Simulation summary

We ran DFT-r2SCAN on PbZrSi2O8 (space group Pmma) and found that its calculated least direct gap is 1.82 eV.
We ran DFT-PBE on Ag Σ11(113) with Be and Y and found that its work of separation is 1.63 J/m², its segregation energy of the least bound solute is -0.335 eV and its boundary expansion is 0.850 Å.